When Pt3NiGe2Si2 [Pm, No. 6] is calculated with DFT (PBEsol), the formation enthalpy is -0.58 eV per atom. We ran r2SCAN meta-GGA on Cd4S3Se [P3m1] and found that its volume is 26.2 Å³/atom.